## ScCu2YTe4 (P2/m)
hybrid DFT (HSE06) results
calculated minimum direct band gap: 1.30 eV
calculated energy gap including spin-orbit interaction: 0.69 eV
D_calc: 5.79 g cm⁻³
formation energy with respect to competing phases: 22 meV/atom